We ran DFT-LDA on Te substituting for Sb in In5AsSb4 (I-4) (1 in 12) (remark: doubtful: it includes the strain energy of another functional's geometry) and found that its substitution energy is -0.19 eV.
When a neutral Te-site vacancy (next to 3 Pt) in Pt1 Te4 Ti1 (P-3m1) (24-site supercell) is calculated with HSE06+D3(BJ), the density of states within about 0.4 eV of the Fermi level is 0.375 states/eV per atom.